When Ni3GeSi (Cmcm) (+3% shear, axes [001] and [100]) is calculated with DFT-PBEsol, the calculated band-gap energy is 0.0 eV.
When ordered Ge0.8Si0.2 (C2/m) is calculated with r²SCAN+rVV10, the calculated band-gap energy is 0.5 eV. Experimentally, Ge0.8Si0.2 (alloy, Fd-3m) has a band gap of 0.86 eV (single crystal).
We ran DFT-HSE06 on HfSSe (P2_1/m) (-0.8% uniaxial deformation along [001]) and found that its calculated band-gap energy is 1.2 eV.
We ran HSE06@PBE on barium lead zirconium oxide (BaPbZr2O6) (Pmm2) (+1.5% uniaxial deformation along [001]) and found that its calculated band-gap energy is 5.0 eV.
We ran DFT-PBEsol on WGeSi (I4mm) (under biaxial strain of +1.5% in the (100) plane) and found that its calculated band-gap energy is 0.0 eV.
When ZrGeO4 (P-4m2) is calculated with GW (G0W0 from PBE), the calculated band-gap energy is 2.0 eV.
We ran RPBE on Na3Li3Sb2 (P3m1) (on the lattice of Na3Li3As2) and found that its calculated band-gap energy is 0.8 eV.
We ran DFT-r2SCAN on AlBN2 (P3m1) and found that its calculated band-gap energy is 4.8 eV.